{"formula": "low-cristobalite SiO2(101) (single-silanol coverage: 4.9 nm⁻²)", "case": "band of the Hf-O stretch of OH bonded to Hf (mixed with the bend of OH bonded to Hf and Si; the 2nd highest in wavenumber of 3 such; one mode per cell) at the reacting site after the step O-Hf(C5H5)(OH)2* + H2O → O-Hf(OH)3* + CpH (earlier: HfCp(NMe2)3 binds at O-H and loses NMe2 as HNMe2, then H2O replaces the grafted group's NMe2 with OH, releasing HNMe2 (twice)), slab model with a cell area of 1.6 nm²", "xc": "r2SCAN+rVV10", "remark": "not checked against measurements; the product may have lower forms; less sure, as it couples to atoms that were held", "out-of-plane IR intensity per cell [km/mol]": 8.3}